crystal  symmetry  case  theory  remark  result
indium gallium zinc oxide  R3m  chromium incorporated on the indium sublattice (Cr_In), 1 × 10²⁰ neutral defects per cm³, each with 3 unpaired electrons, ordered configuration, averaged over crystal directions  HSE06 (partly with r2SCAN force constants) + T-matrix and Boltzmann transport  the same calculation in r2SCAN missed its lab check; leaves out scattering by the defect's spin or reorientation; the real, disordered material conducts heat much less well  phonon heat conductivity at a temperature of 200 K 40.7 W m⁻¹ K⁻¹; phonon heat conductivity at a temperature of 400 K 17.0 W m⁻¹ K⁻¹; phonon heat conductivity at a temperature of 600 K 10.7 W m⁻¹ K⁻¹
alpha-quartz silicon dioxide  P3221  interstitial platinum atom (Pt_i)  DD-RSH-CAM  a lower state may be missing; a further charge may be stable; the carriers may be the host's own; a charge may not be stable; this method missed its lab check  most positive stable charge state 3 e
Ru  P63/mmc  free-standing 1.49 nm thick (0001) film, 7 atomic layers  r2SCAN  this method missed its lab check on elements' work functions  WF 5.00 eV
splitting of surface-bound NH into adsorbed hydrogen and nitrogen atoms on Mo(111)  -  -  rev-vdW-DF2  -  r(N···H) of the scissile bond in the transition structure 1.36 Å; abs(ν_imag) at the TS, rigid slab 1301 cm-1; net atomic Bader charges summed over the adsorbate in the transition state -1.24 e; zero-point energy correction to the forward activation energy -0.18 eV
a free-standing (101) film of 5 cation layers cut from tetragonal (P42/nmc) HfO2  -  indexed on a 3.6 × 3.6 × 5.2 Å cell, with 4 × (O added as a peroxide) on each face per 45 Å² cell  r2SCAN on r2SCAN+rVV10 geometries  not checked against measurements; the film left that phase as it relaxed, and what it became depends on the search  slab energy in excess of the bulk crystal and free O2 at 0 K, divided by the total area of both surfaces 1.987 J m-2; formation energy relative to monoclinic P21/c bulk and gas-phase O2 at 0 K 702.0 meV per cation; peroxide formation energy per added O, referenced to the clean slab and O2 (negative = exothermic) 0.468 eV; absolute vacuum-level difference between the two surfaces 0.14 eV
α-Al2O3  R-3c  C on Al's site next to interstitial H, charge +1, spin 1/2, about C1 symmetry, nucleus: O with 4 Al at 1.84 to 1.97 Å, 2.55 Å from the atom with the most spin  DD-PBE0 on HSE06 geometries  this charge is never the stable one  ¹⁷O A_iso -8.76 MHz; ¹⁷O anisotropic hfi parameter (A∥ − a)/2 -3.17 MHz; nuclear quadrupole coupling constant of ¹⁷O 2.53 MHz; Voronoi atomic spin population ρ 0.019 electrons